First-principles data

PtCu4 [No. 139] | DFT (PBEsol) | incompressibility: 185 GPa
BiInSe3 [Pnma], (010) surface, 6.1 Å film | r2SCAN meta-GGA | E_vac − E_CBM: 3.94 eV
Ti5Sb3 (101) [No. 140], thickness t = 9.6 Å | PET-OMat-S (machine-learned potential) | surface formation energy: 0.87 J/m2
Ba2WO5 [No. 62], molybdenum replacing tungsten, 1 out of 4 | r2SCAN meta-GGA (remark: doubtful) | energy of substitution: 1.04 eV
Sr3Pd2Ge4 [No. 12] | r2SCAN meta-GGA | E_f: -0.76 eV atom⁻¹
MgCdZn6S8 [No. 111], mercury replacing zinc (site 1 of 3), 1 out of 12 | mTASK | calculated maximum bandgap in the neighbourhood of the Fermi energy: 3.349 eV | calculated energy gap between occupied and unoccupied states: 3.349 eV
LaYInGa [P4mm], (110) surface, 5.2 Å film | DFT-LDA (remark: doubtful: it includes the strain energy of another functional's geometry) | surface formation energy: 1.10 J/m2
Zr3Ti3Au2 [Pmm2], neutral Zr vacancy (site 2 of 2), 32-atom cell | r2SCAN+D3(BJ)+SOC | near-Fermi-level density of states (DOS, window half-width ≈ 0.4 eV): 1.017 states/eV per atom
Cr4Ni [Fmmm], (010) surface, 3.9 Å film | r2SCAN meta-GGA | surface formation energy: 3.06 J/m2
SmTlS2 [No. 166], bismuth replacing samarium, 1 out of 7 | PET-OMat-S (machine-learned potential) | energy of substitution: 4.24 eV
NaNiSO4F [No. 15], calcium replacing sodium, 1 out of 4 | DFT (PBEsol) (remark: not the ground state) | energy of substitution: -2.20 eV
AgHg2InTe4 [No. 121], bismuth replacing tellurium, 1 out of 16 | r2SCAN meta-GGA | energy of substitution: 1.25 eV
SrLa7 [No. 71] | PET-OMAD-S (machine-learned potential) (remark: doubtful: it relaxed to a cell whose proportions differ from the given one's by over 8%; without LO-TO splitting) | highest Γ-point phonon frequency: 94 cm-1
AuSn (001) [No. 62], thickness t = 8.3 Å | r2SCAN meta-GGA | near-Fermi-level density of states (DOS, window half-width ≈ 0.4 eV): 0.432 states/eV per atom
LaCrS3 (001) [No. 62], thickness t = 19.4 Å | GAM | E_vac − E_CBM: 4.21 eV
NiCl2 [No. 186] | r2SCAN+rVV10+SOC | magnetization M: 0.67 Bohr magnetons per atom
TaCo4Al3 (100) [No. 139], thickness t = 4.1 Å | HSE12 | calculated energy gap: 0.00 eV
Y3Pd2Zn [P4/mmm] | LDA (VWN) | near-Fermi-level density of states (DOS, window half-width ≈ 0.4 eV): 0.719 states/eV per atom
TiMnAl2 [P4/mmm] | DFT (PBEsol) (remark: without LO-TO splitting) | highest Γ-point phonon frequency: 335 cm-1
M'-type YTaO4, gold replacing tantalum, 1 out of 4 | r2SCAN+rVV10 | calculated energy gap between occupied and unoccupied states: 1.897 eV
CuZnO2 [No. 156] | r2SCAN meta-GGA | near-Fermi-level density of states (DOS, window half-width ≈ 0.4 eV): 0.753 states/eV per atom
HgGe2Se2Te [Cm] | DFT (PBEsol) | lattice parameter a: 7.074 angstrom | unit-cell parameter b: 4.027 angstrom | unit-cell parameter c: 10.05 angstrom | density: 7.364 g cm⁻³ | average nearest-neighbour interatomic distance: 2.740 angstrom | average distance between Hg and its 6 nearest neighbours: 3.039 angstrom
HfRhAs (010) [No. 62], thickness t = 7.8 Å | r2SCAN+SOC (remark: doubtful: it includes the strain energy of another functional's geometry) | surface formation energy: 1.96 J/m2
Ga2Sc3InN6 [P1] | SOGGA11 | hole effective mass (harmonic mean over directions): 3.292 m_e